Simulation summary

Crystal	Symmetry	System	Theory	Remark	top zone-centre optical mode [cm⁻¹]
Bi2O2S	P-3m1	-2% biaxial strain in the (0001) plane	PET-OMat-S (machine-learned potential)	without LO-TO splitting	374
L10 VIr	P4/mmm	-	DFT (LDA)	without LO-TO splitting	249